Calculated properties

Within RPBE//rev-vdW-DF2, the reaction CH3OH* → CH3* + OH* on Rh(111) precovered with 1.9 (MeCp) per nm² (surface cell area 1.57 nm²) is found to have a forward barrier Ea,fwd, referenced to the adsorbed reactant of 2.34 eV, an Ea,rev (from separately adsorbed products) of 2.30 eV and an Ea,app (from the gas-phase reactant) of 2.44 eV.
Within rev-vdW-DF2, the reaction CH3O* → CH3* + O* on Ir(100) (remark: this method missed its lab check) is found to have a forward barrier Ea,fwd, referenced to the adsorbed reactant of 1.67 eV.
Within r2SCAN+rVV10//rev-vdW-DF2, the reaction CH2NH* → CH2N* + H* on Al-terminated NiAl(100) (remark: the same calculation in rev-vdW-DF2 missed its lab check) is found to have a forward barrier Ea,fwd, referenced to the adsorbed reactant of 2.01 eV and an Ea,app (from the gas-phase reactant) of -1.06 eV.
the decomposition of adsorbed HfBr2 to adsorbed HfBr and adsorbed Br on silicon-terminated HfSi(210) (indexed with b < c < a) was studied in optB88-vdW//rev-vdW-DF2 (remark: the same calculation in rev-vdW-DF2 missed its lab check), where its forward barrier Ea,fwd, referenced to the adsorbed reactant equals 1.08 eV.
Within rev-vdW-DF2, the elementary step CH3OH* → CH3O* + H* on CO-covered Mo(110) with 12.5 preadsorbed CO per nm² (surface cell area 1.12 nm²) (remark: this method missed its lab check on clean surfaces' barriers) is found to have a forward barrier Ea,fwd, referenced to the adsorbed reactant of 0.55 eV, an Ea,rev (from separately adsorbed products) of 1.55 eV and a change in transition-state energy from the clean surface, with both energies relative to the gas of 0.65 eV.
the C54-TiSi2(111) surface step Si2Cl6(a) → SiCl2SiCl3(a) + Cl(a) (Si-terminated, 1.7 C6H6/nm² preadsorbed) (surface cell area 1.82 nm²) was studied in r2SCAN+rVV10//rev-vdW-DF2 (remark: the same calculation in rev-vdW-DF2 missed its lab check on clean surfaces' barriers), where its forward barrier Ea,fwd, referenced to the adsorbed reactant equals 0.41 eV and its Ea,app (from the gas-phase reactant) equals -0.26 eV.
Within RPBE//rev-vdW-DF2, the Ni(CH2CHCH2)2* → Ni(CH2CHCH2)(CH2CCH2)* + H* elementary reaction on Si-terminated NiSi2 ((111) facet) with an H precoverage of 7.8 per nm² (surface cell area 1.15 nm²) (remark: the layer rearranges into a higher form than its reference, and a lower one may exist; the barrier may be too low, as DFT didn't follow the whole path) is found to have a forward barrier Ea,fwd, referenced to the adsorbed reactant of 1.41 eV, an Ea,app (from the gas-phase reactant) of 1.45 eV and a change in transition-state energy from the clean surface, with both energies relative to the gas of 1.56 eV.
Within optB88-vdW//rev-vdW-DF2, the reaction NiCp(NO)* → Ni(NO)* + (Cp)* on Ni/Si-terminated NiSi(111) precovered with 1.9 (Cp) per nm² (surface cell area 1.54 nm²) (remark: the same calculation in rev-vdW-DF2 missed its lab check on clean surfaces' barriers; the surface itself rearranges; only an estimate, as no saddle converged) is found to have a forward barrier Ea,fwd, referenced to the adsorbed reactant of 1.37 eV and an Ea,app (from the gas-phase reactant) of -1.42 eV.
Within rev-vdW-DF2, the reaction N2H4* → NH2NH* + H* on Ru(0001) precovered with 5.9 C2H5 per nm² (1.02 nm² cell) (remark: this method missed its lab check on clean surfaces' barriers) is found to have a forward barrier Ea,fwd, referenced to the adsorbed reactant of 0.57 eV, an Ea,rev (from separately adsorbed products) of 1.47 eV and a change in transition-state energy from the clean surface, with both energies relative to the gas of 0.93 eV.
CH3NC(CH3)NCH* dissociation into CH3CNCH* and CH3N* on the Co/Si-terminated CoSi2(110) surface was studied in optB88-vdW//rev-vdW-DF2 (remark: the same calculation in rev-vdW-DF2 missed its lab check), where its forward barrier Ea,fwd, referenced to the adsorbed reactant equals 0.95 eV.
Within optB88-vdW//rev-vdW-DF2, decomposition of RuF5* to RuF4* + F* on Ru/Si-terminated RuSi(110) in the CsCl structure type, preloaded with 6.2 Cl/nm² (surface cell area 0.97 nm²) (remark: the same calculation in rev-vdW-DF2 missed its lab check on clean surfaces' barriers; the surface itself rearranges; an adsorbed state may be short-lived; the saddle has no imaginary mode on a rigid slab; the search may have missed a lower arrangement of the layer) is found to have a forward barrier Ea,fwd, referenced to the adsorbed reactant of 0.04 eV.
Within RPBE//rev-vdW-DF2, splitting of chemisorbed CHOH into adsorbed COH and a hydrogen adatom on Al-terminated Ni2Al3(10-11) is found to have a forward barrier Ea,fwd, referenced to the adsorbed reactant of 1.43 eV.
the surface reaction CH3C(O)CHC(CH2)O* → CH3CCHC(CH2)O* + O* over η2-CuAl(001) (Al/Cu termination, b < c < a setting) was studied in RPBE//rev-vdW-DF2, where its forward barrier Ea,fwd, referenced to the adsorbed reactant equals 1.82 eV.
Within r2SCAN+rVV10//rev-vdW-DF2, the reaction Si2Cl6* → 2 SiCl3* on Si-terminated IrSi(011) (axes b < a < c) precovered with 7.6 Cl per nm² (surface cell area 1.57 nm²) (remark: the same calculation in rev-vdW-DF2 missed its lab check on clean surfaces' barriers; the layer rearranges into a higher form than its reference, and a lower one may exist; only an estimate, as no saddle converged) is found to have a forward barrier Ea,fwd, referenced to the adsorbed reactant of 3.85 eV and an Ea,app (from the gas-phase reactant) of 3.40 eV.
the reaction HfCp(NH)Cl* → Hf(NH)Cl* + (Cp)* on Hf/N-terminated HfN(100) was studied in optB88-vdW//rev-vdW-DF2 (remark: the same calculation in rev-vdW-DF2 missed its lab check; the barrier may be too low, as DFT didn't follow the whole path; a much lower path may exist; DFT didn't follow the whole path), where its forward barrier Ea,fwd, referenced to the adsorbed reactant equals 1.35 eV.
Within rev-vdW-DF2, the decomposition SiHCH3* → CH3* + SiH* on MoSi2(110) (tetragonal, Mo/Si-terminated) (remark: this method missed its lab check) is found to have a forward barrier Ea,fwd, referenced to the adsorbed reactant of 1.01 eV.
the reaction Al(CH3CH(CH2)CH3)2(EtCp)* → Al(CH3CH(CH2)CH3)(EtCp)* + CH3CH(CH2)CH3* on Al/Ru-terminated RuAl(110) was studied in rev-vdW-DF2 (remark: this method missed its lab check; an adsorbate's ring lies on the surface, and has nearly left its metal), where its forward barrier Ea,fwd, referenced to the adsorbed reactant equals 0.27 eV.
the reaction TaHCp2* → TaCp2* + H* on N-terminated ε-TaN(10-11) was studied in r2SCAN+rVV10//rev-vdW-DF2 (remark: the same calculation in rev-vdW-DF2 missed its lab check; an adsorbate's ring lies on the surface, and has nearly left its metal), where its forward barrier Ea,fwd, referenced to the adsorbed reactant equals 0.51 eV.
Within optB88-vdW//rev-vdW-DF2, AlF2I* → AlFI* + F* on the Al-terminated D0₂₃ ZrAl3(110) surface (remark: the same calculation in rev-vdW-DF2 missed its lab check) is found to have a forward barrier Ea,fwd, referenced to the adsorbed reactant of 0.51 eV and an Ea,app (from the gas-phase reactant) of -1.93 eV.
Within RPBE//rev-vdW-DF2, the elementary step TaF5* → TaF4* + F* on the Si termination of TaSi2(10-12) at 13.8 nm⁻² H precoverage (surface cell area 1.53 nm²) (remark: the layer rearranges into a higher form than its reference, and a lower one may exist) is found to have a forward barrier Ea,fwd, referenced to the adsorbed reactant of 1.18 eV and an Ea,app (from the gas-phase reactant) of 1.18 eV.
Within rev-vdW-DF2, the reaction Cu(dmap)2* → Cu(dmap)* + dmap* on Al-terminated θ-CuAl2(001) precovered with 21.9 Cu per nm² (1.83 nm² cell, dmap: 1-dimethylamino-2-propoxide) (remark: this method missed its lab check on clean surfaces' barriers; the surface itself rearranges; a bond is so stretched that an adsorbate may be little more than its pieces; the layer has a lower arrangement that the search missed; the saddle has no imaginary mode on a rigid slab; the layer rearranges into a lower form than its reference; the layer is metastable) is found to have a forward barrier Ea,fwd, referenced to the adsorbed reactant of 0.30 eV.
Within r2SCAN+rVV10//rev-vdW-DF2, the surface reaction Mo(NH2)(PF3)5(ads) → Mo(NH2)(PF3)4(ads) + PF3(ads) on Mo/N-terminated β-Mo2N(001) (remark: the same calculation in rev-vdW-DF2 missed its lab check) is found to have a forward barrier Ea,fwd, referenced to the adsorbed reactant of 0.72 eV.